a-Al2O3 (7.2 OH/nm²), MoCl5 adsorbed on a full inhibitor layer of CF3C2H4SH (bound by CF3C2H4SH + OH* → C3H4SF3* + H2O; 2.7 per nm²), slab cell with a surface area of 1.11 nm² by HSE06-D3(BJ)//r2SCAN+rVV10 (remark: not checked against measurements; one patch of a glass that a learned potential made; the slab has a lower form) => adsorption energy of the intact molecule, negative when bound -1.95 eV
the reaction WBr5* + SiI3* → WBr4* + SiBrI3* on Si-terminated tetragonal WSi2(112) by rev-vdW-DF2 (remark: this method missed its lab check; only an estimate, as no saddle converged) => energy barrier measured from the isolated adsorbed reactants 0.84 eV
trifluoroacetylacetone (enol) adsorbed on bare anatase TiO2(101), molecular adsorption, coverage 0.86 nm⁻² by HSE06-D3//r2SCAN+rVV10 (remark: not checked against measurements) => electronic adsorption energy ΔE_ads, exothermic negative -1.24 eV
zinc-blende BP (F-43m), Sb on P's site, neutral, 1e20 defects/cm³ by PBEsol (partly with r2SCAN force constants) + T-matrix and Boltzmann transport (remark: the same calculation in r2SCAN missed its lab check) => avg. phonon-defect scattering rate (ΔM only, f = 1.5 THz) 0.39 ns⁻¹, avg. phonon-defect scattering rate (ΔM only, f = 2 THz) 1.5 ns⁻¹, avg. phonon-defect scattering rate (ΔM only, f = 3 THz) 14 ns⁻¹, avg. phonon-defect scattering rate (ΔM only, f = 4 THz) 160 ns⁻¹, avg. phonon-defect scattering rate (ΔM only, f = 6 THz) 120 ns⁻¹, avg. phonon-defect scattering rate (ΔM only, f = 8 THz) 72 ns⁻¹